First-principles data

| crystal | case | functional | longest distance from Zr to its first shell of neighbours [Å] | mean transverse strain [%] |
|---|---|---|---|---|
| monoclinic zirconium dioxide | ε_[010] = +1.5%, uniaxial | DFT (PBEsol) | 2.259 | -0.696 |